Formula	Symmetry	Functional	Energy relative to the Pbca structure [meV/atom]
scandium oxide	Pbcn	SevenNet-0 (machine-learned potential)	15.14